Ba₂Mo₃As₃ in P6̄m2 by r2SCAN+rVV10 → calculated electronic band gap 0.0 eV
sodium hexachlorozirconate (Na₂ZrCl₆) in P2₁/c by DFT-r2SCAN → ε(0) 8
MgNi₆CdN₂ in Fm3̄m, temperature: 300 by PET-OMat, anharmonic (SCPH), static frequency at 300 K, on a structure that the potential relaxed and DFT didn't → static SCPH frequency of the lowest zone-center optical mode at 300 K using an MLIP 79 cm⁻¹
Zn₄GaPS₄ in I4̄ by DFT-r2SCAN → net magnetic moment μ 0.0 μB/atom
RbBaBi in Pnma, element: Ba by DFT-r2SCAN → r2SCAN ω_min over optical modes at Γ and cell-doubling modes 18 cm⁻¹
Zn3Mo4S8Cl6 in P312 by r2SCAN+rVV10 → average volume per atom 20 Å3/atom
Li₆ScAl₂ in P3̄m1 by DFT-r2SCAN → highest Γ-point phonon frequency without LO–TO splitting 411 cm⁻¹, lowest optic-mode frequency ω_opt,min 141 cm⁻¹, RMS phonon frequency 288 cm⁻¹
Li₅Ca₄MgAs₅ in R3m by r2SCAN+rVV10 → ΔEf -1.1 eV/atom
CaPtGa in Pnma by DFT-r2SCAN → ΔEf -1.0 eV/atom
Ga₃Si₂HSe₃ in P3̄m1, gap: own, wavelength: 589, thickness: 500 by r2SCAN+D4 → calculated absorption onset relative to the band gap 0.57 eV, calculated Kane energy at the minimum direct band gap 1.90 eV
La₄Th in I4/m by DFT-r2SCAN → net magnetic moment μ 0.0 μB/atom
Sn₃OsWO₄ in R3m by r2SCAN+rVV10 → average volume per atom 17 Å3/atom
RbAg(IO₃)₄ in P1 by DFT-r2SCAN → ΔEf -0.4 eV/atom
NIO₅ in Cm, wavelength: 800 by at 800 nm, r2SCAN carried to HSE06's gap by Miller's rule → maximum phase-matched effective nonlinear coefficient at 800 nm 10.02 pm/V, phase-matched second-harmonic figure of merit d_eff²/n³ at a fundamental wavelength of 800 nm 20.19 pm²/V², d_powder at 800 nm 10.83 pm/V, max. d_SHG (all polarizations parallel, λ = 800 nm) 21.28 pm/V
AgIF₄ in I4/mcm by r2SCAN+D4 → average volume per atom 16 Å3/atom
lithium yttrium bromide (Li₃YBr₆) in C2/m by r2SCAN+rVV10 → average volume per atom 26 Å3/atom
Sb2O2ICl in P-1 by DFT-r2SCAN → ΔEf -1.1 eV/atom
ThPd₂Be₂ in I4/mmm by DFT-r2SCAN → ρph(300 K) along the best-conducting direction (r2SCAN) 20.99 uOhm cm, ρ_max/ρ_min over crystal directions in r2SCAN 1.14, ρph(77 K) from Ziman's formula with r2SCAN 3.80 uOhm cm, r2SCAN phonon-limited TCR at 300 K 0.379 % per K, τ_Drude (300 K, r2SCAN) 9.5 fs, unscreened plasma frequency ωp from the r²SCAN functional 4.76 eV
gallium antimonate (GaSbO₄) in Pmc2₁ by DFT-HSE06 → calculated electronic band gap 3.6 eV
Sc2Ta4O2Se11 in P-1 by r2SCAN+rVV10 → formation energy with respect to competing phases 60 meV/atom
Y2C2I in C2/c by DFT-r2SCAN → net magnetic moment μ 0.0 μB/atom
thallium fluoride (TlF) in Cmcm by the Bethe-Salpeter equation (on r2SCAN's bands) → lowest singlet exciton binding energy from the Bethe–Salpeter equation 0.423 eV, singlet–triplet exchange splitting of the lowest exciton 125.6 meV
indium monotelluride (InTe) in P3̄m1 by r2SCAN+rVV10 → ΔEf -0.4 eV/atom; vs expt.: InTe (I4/mcm): formation enthalpy = -17.2 kcal/mol (298 K)
Y₂CoIn₈ in P4/mmm by DFT-r2SCAN (remark: the magnetic order is undecided) → maximum atomic magnetic moment μ_max 0.53 μB, magnetic polarization J 0.00 T, magnitude of the spin polarization at the Fermi level 0.0 %, energy by which FM order is favored over the best competing order -2 meV per magnetic atom